With ωB97X-D3(BJ), we obtain for the gas-phase oxidative addition Ir(acac)(CO) + HBr → IrH(acac)Br(CO) (acac: acetylacetonate) a Hirshfeld charge of Ir in the first reactant of 0.11 e, a Br–H bond length (reacting bond, second reactant) of 1.42 Å, a Br-H Mayer BO (reacting bond, reactant 2) of 0.99 and a Hirshfeld charge of the bromine atom in the second reactant of -0.10 e.